Computed values

We ran r2SCAN+rVV10 on AlSb(110) with a SnS₂(0001) overlayer and found that its work of separation W_sep is 0.0234 J/m^2, its minimum distance across the interface d_min is 2.43 angstrom and its interface dipole Δ is 0.615 eV.
When Sr₃V₂O₈(0001) with a CaPtF₆(01-12) overlayer is calculated with r2SCAN+rVV10, the work of separation W_sep is 0.608 J/m^2, the minimum distance across the interface d_min is 2.27 angstrom and the interface dipole Δ is 2.41 eV.
When Al(100) with a Co₂Al₉(001) overlayer is calculated with r2SCAN+rVV10, the work of separation W_sep is 3.05 J/m^2, the minimum distance across the interface d_min is 2.44 angstrom and the contact potential difference Φ(Co₂Al₉) − Φ(Al) is 0.0511 eV.
We ran r2SCAN+rVV10 on Ta₃Al₂C(100) with an IrO₂(110) overlayer and found that its work of separation W_sep is 4.36 J/m^2, its minimum distance across the interface d_min is 1.84 angstrom and its contact potential difference Φ(IrO₂) − Φ(Ta₃Al₂C) is 1.78 eV.
We ran r2SCAN+rVV10 on I4/mcm V5Si3(100) on I4/mmm TiAl3(101) and found that its work of separation W_sep is 3.86 J/m^2, its minimum distance across the interface d_min is 2.44 angstrom and its contact potential difference Φ(V₅Si₃) − Φ(TiAl₃) is -0.502 eV.
When CaCd₂As₂(0001) with a ScB₂(10-11) overlayer is calculated with r2SCAN+rVV10 (remark: this method failed a lab check: work of separation), the work of separation W_sep is 1.43 J/m^2.
We ran r2SCAN+rVV10 on Pm-3m KTaO3(110) on I-42d CuInS2(110) and found that its work of separation W_sep is 1.09 J/m^2, its minimum distance across the interface d_min is 2.21 angstrom and its interface dipole Δ is -1.56 eV.
When CuInO₂(01-12) with a NiCl₂(0001) overlayer is calculated with r2SCAN+rVV10, the work of separation W_sep is 0.374 J/m^2, the minimum distance across the interface d_min is 3.15 angstrom and the interface dipole Δ is 0.317 eV.
We ran r2SCAN+rVV10 on WC(11-20) with a FeNi₃(111) overlayer and found that its work of separation W_sep is 4.46 J/m^2, its minimum distance across the interface d_min is 1.94 angstrom and its contact potential difference Φ(FeNi₃) − Φ(WC) is 0.323 eV.
When PbSe(100) with a MgSiAs₂(101) overlayer is calculated with r2SCAN+rVV10, the work of separation W_sep is 0.602 J/m^2, the minimum distance across the interface d_min is 2.49 angstrom and the interface dipole Δ is 0.749 eV.
We ran r2SCAN+rVV10 on Li₂Se(111) with an Al(111) overlayer (remark: this method failed a lab check: work of separation) and found that its work of separation W_sep is 0.418 J/m^2.
When WC(10-10) with a LaBi(100) overlayer is calculated with r2SCAN+rVV10, the work of separation W_sep is 1.84 J/m^2, the minimum distance across the interface d_min is 2.45 angstrom and the contact potential difference Φ(LaBi) − Φ(WC) is -1.71 eV.
When P63/mmc NiAs(10-10) on Pm-3m ScAl3(110) is calculated with r2SCAN+rVV10, the work of separation W_sep is 2.23 J/m^2, the minimum distance across the interface d_min is 2.45 angstrom and the contact potential difference Φ(NiAs) − Φ(ScAl₃) is 1.43 eV.
When R-3c Zr3O(10-11) on C2/c Cu6Sn5(001) is calculated with r2SCAN+rVV10, the work of separation W_sep is 3.07 J/m^2, the minimum distance across the interface d_min is 2.47 angstrom and the contact potential difference Φ(Zr₃O) − Φ(Cu₆Sn₅) is -1.30 eV.
When GeS(100) with a TaRuSb(110) overlayer is calculated with r2SCAN+rVV10, the work of separation W_sep is 1.29 J/m^2, the minimum distance across the interface d_min is 2.41 angstrom and the interface dipole Δ is 0.196 eV.
We ran r2SCAN+rVV10 on rhombohedral Ga₂O₃(0001) with a WSe₂(0001) overlayer and found that its work of separation W_sep is 0.455 J/m^2, its minimum distance across the interface d_min is 2.90 angstrom and its interface dipole Δ is -0.740 eV.
We ran r2SCAN+rVV10 on Cmcm Y3Ge4(001) on Pnma Sb2S3(100) (remark: this method failed a lab check: work of separation) and found that its work of separation W_sep is 1.10 J/m^2.
We ran r2SCAN+rVV10 on hexagonal GaN(10-10) with a CaMoO₄(101) overlayer and found that its work of separation W_sep is 0.948 J/m^2, its minimum distance across the interface d_min is 1.94 angstrom and its interface dipole Δ is -1.52 eV.
We ran r2SCAN+rVV10 on CaCd₂Sb₂(0001) with a Cu(111) overlayer (remark: this method failed a lab check: work of separation) and found that its work of separation W_sep is 1.50 J/m^2.
We ran r2SCAN+rVV10 on CoSi₂(111) with an Er(0001) overlayer and found that its work of separation W_sep is 4.05 J/m^2, its minimum distance across the interface d_min is 2.60 angstrom and its contact potential difference Φ(Er) − Φ(CoSi₂) is -1.88 eV.
When BaSnO₃(100) with a La₂O₂Se(0001) overlayer, fit 3 is calculated with r2SCAN+rVV10, the work of separation W_sep is 1.43 J/m^2, the minimum distance across the interface d_min is 2.02 angstrom and the interface dipole Δ is -0.232 eV.
We ran r2SCAN+rVV10 on F-43m CdTe(110) on P42/mnm Bi2MgO6(100) and found that its work of separation W_sep is 1.45 J/m^2, its minimum distance across the interface d_min is 1.87 angstrom and its interface dipole Δ is -1.54 eV.
We ran r2SCAN+rVV10 on Ge(110) with an YSF(10-10) overlayer and found that its work of separation W_sep is 0.789 J/m^2, its minimum distance across the interface d_min is 2.30 angstrom and its interface dipole Δ is -0.0254 eV.
When BaS₃(001) with a CsCl(110) overlayer is calculated with r2SCAN+rVV10, the work of separation W_sep is 0.165 J/m^2, the minimum distance across the interface d_min is 3.52 angstrom and the interface dipole Δ is -0.210 eV.
We ran r2SCAN+rVV10 on InP(100) with a SmSF(001) overlayer and found that its work of separation W_sep is 0.302 J/m^2, its minimum distance across the interface d_min is 2.93 angstrom and its interface dipole Δ is 0.256 eV.
When a film of Au(111) on matlockite-structured LaOCl(001) is calculated with r2SCAN+rVV10 (remark: this method failed a lab check: a work of adhesion's change between two substrates), the work of separation W_sep is 0.390 J/m^2, the adhesion work (no more than twice the surface energy of the metal) is 0.387 J/m^2 and the wetting angle is 133 deg.
We ran r2SCAN+rVV10 on Fm-3m Cu(110) on Cm AlGa3N4(010) [wurtzite (11-20)] (remark: this method failed a lab check: work of separation) and found that its work of separation W_sep is 1.89 J/m^2.
When bilayer CrGeTe3 is calculated with r2SCAN+rVV10 (remark: this method failed a lab check: work of separation), the ideal work of separation is 0.282 J/m^2.
When Mg₂NF(001) with a tetragonal PbTiO₃(210) overlayer is calculated with r2SCAN+rVV10, the work of separation W_sep is 1.73 J/m^2, the minimum distance across the interface d_min is 1.94 angstrom and the interface dipole Δ is 0.257 eV.
We ran r2SCAN+rVV10 on monoclinic BiVO₄(010) with a Lu₂Ti₂O₇(100) overlayer and found that its work of separation W_sep is 1.13 J/m^2, its minimum distance across the interface d_min is 2.09 angstrom and its interface dipole Δ is -0.235 eV.
We ran r2SCAN+rVV10 on I4/mmm TiAl3(101) on P42/mnm MgSb2O6(100) (remark: this method failed a lab check: work of separation) and found that its work of separation W_sep is 3.74 J/m^2.
We ran r2SCAN+rVV10 on AlSb(110) with a KAuO₂(011) overlayer and found that its work of separation W_sep is 0.730 J/m^2, its minimum distance across the interface d_min is 1.76 angstrom and its interface dipole Δ is -0.401 eV.